Calculated properties

Q: What does a mean-field microkinetic model on rev-vdW-DF2 (worse than guessing on published processes) give for thermal ALD MoSi2 grown on Si-terminated (10-11) hexagonal MoSi2 with Mo(CO)6, SiH4 and H2 dosed in that order (doses: 10 Pa for 2 s then 100 Pa for 10 s then 100 Pa for 10 s, with 5 s purges) (remark: this model missed its lab check; the model has no sink for the precursor's carbon, so any that stays limits growth; no growth of MoSi2; that may be false, as this functional puts deposition too far uphill)?
A: The net Mo GPC at 100 °C is 0.00 atoms/nm², the net Si GPC at 100 °C is 0.00 atoms/nm², the net Mo GPC at 200 °C is 0.00 atoms/nm², the net Si GPC at 200 °C is 0.00 atoms/nm², the net Mo GPC at 300 °C is 0.00 atoms/nm² and the net Si GPC at 300 °C is 0.00 atoms/nm².